Simulation summary

| crystal | system | theory | remark | result |
|---|---|---|---|---|
| H at an interstitial site in amorphous In-Sn-Zn oxide (In:Sn:Zn = 3:1:2 at. ratio) | simulation cell of 145 atoms, sample ID 6 | r2SCAN meta-GGA | a learned potential made the glass; the activation energy is too high, to judge by measurements on In-Ga-Zn oxides | E_m (long-range, from the deepest site), q = +1 1.21 eV |
| interstitial H in amorphous In-W oxide (In:W = 5:1) | 165-atom sample no. 4 | HISS | a learned potential made the glass; the activation energy is too high, to judge by measurements on In-Ga-Zn oxides | E_m (long-range, from the deepest site), q = +1 1.62 eV |
| amorphous In2O3 with an O vacancy | simulation cell of 180 atoms, sample ID 1 | HISS | a learned potential made the glass; not checked against measurements; corrected for the glass's own relaxation; a lower path may be missing | E_m (long-range, from the deepest site), q = +2 1.17 eV |
| H at an interstitial site in amorphous In-Al-Zn oxide (In:Al:Zn = 3:1:2 at. ratio) | simulation cell of 154 atoms, sample ID 5 | HSE06 hybrid DFT | a learned potential made the glass; the activation energy is too high, to judge by measurements on In-Ga-Zn oxides | E_m (long-range, from the deepest site), q = +1 1.27 eV |